Calculated properties

| crystal | space group | method | result |
|---|---|---|---|
| Sc2Rh4InGa | P4/mmm | DFT (r2SCAN) | average Bader volume of Sc 9.6 Å^3; average Bader volume of Rh 19.1 Å^3; average Bader volume of In 15.7 Å^3; average Bader volume of Ga 13.1 Å^3 |
| Y3Pd2Si4 | C2/m | DFT (r2SCAN) | average Bader volume of Y 15.4 Å^3; average Bader volume of Pd 23.8 Å^3; average Bader volume of Si 20.8 Å^3 |
| CaMg6ZnO8 | P4/mmm | DFT (r2SCAN) | average Bader volume of Ca 9.6 Å^3; average Bader volume of Mg 4.7 Å^3; average Bader volume of Zn 8.5 Å^3; average Bader volume of O 14.3 Å^3 |
| Ba4Nb14O23 | Cmmm | DFT (r2SCAN) | average Bader volume of Ba 22.0 Å^3; average Bader volume of Nb 12.1 Å^3; average Bader volume of O 12.3 Å^3 |
| Mg3Hf2 | R-3m | DFT (r2SCAN) | average Bader volume of Mg 18.9 Å^3; average Bader volume of Hf 28.4 Å^3 |
| Cu2Ag7 | I4/mmm | DFT (r2SCAN) | average Bader volume of Cu 12.5 Å^3; average Bader volume of Ag 17.0 Å^3 |
| BaIn2Al2 | P4/nmm | DFT (r2SCAN) | average Bader volume of Ba 28.3 Å^3; average Bader volume of In 32.0 Å^3; average Bader volume of Al 20.5 Å^3 |
| Mg3Zn3Al8 | Immm | DFT (r2SCAN) | average Bader volume of Mg 6.8 Å^3; average Bader volume of Zn 20.0 Å^3; average Bader volume of Al 20.8 Å^3 |
| Fe6CoPd12 | R-3 | DFT (r2SCAN) | average Bader volume of Fe 11.0 Å^3; average Bader volume of Co 11.3 Å^3; average Bader volume of Pd 15.8 Å^3 |
| Y8GeBi3Te4 | R-3m | r²SCAN+rVV10 | average Bader volume of Y 17.2 Å^3; average Bader volume of Ge 37.4 Å^3; average Bader volume of Bi 42.9 Å^3; average Bader volume of Te 42.0 Å^3 |
| FePd12Ag3 | P4/mmm | DFT (r2SCAN) | average Bader volume of Fe 10.6 Å^3; average Bader volume of Pd 15.6 Å^3; average Bader volume of Ag 14.9 Å^3 |
| Ba2YTi3O8 | P4/mmm | r²SCAN+U | average Bader volume of Ba 21.0 Å^3; average Bader volume of Y 12.8 Å^3; average Bader volume of Ti 8.8 Å^3; average Bader volume of O 12.6 Å^3 |
| Na2Co(NO3)4 | P21/c | r²SCAN+U | average Bader volume of Na 8.8 Å^3; average Bader volume of Co 10.0 Å^3; average Bader volume of N 5.8 Å^3; average Bader volume of O 15.4 Å^3 |
| SrTiNi2 | P4/mmm | DFT (r2SCAN) | average Bader volume of Sr 18.4 Å^3; average Bader volume of Ti 10.6 Å^3; average Bader volume of Ni 20.6 Å^3 |
| CaYRhGa | Amm2 | DFT (r2SCAN) | average Bader volume of Ca 14.7 Å^3; average Bader volume of Y 18.2 Å^3; average Bader volume of Rh 32.0 Å^3; average Bader volume of Ga 28.1 Å^3 |
| Fr2KInF6 | Fm-3m | DFT (r2SCAN) | average Bader volume of Fr 38.5 Å^3; average Bader volume of K 18.2 Å^3; average Bader volume of In 11.0 Å^3; average Bader volume of F 16.3 Å^3 |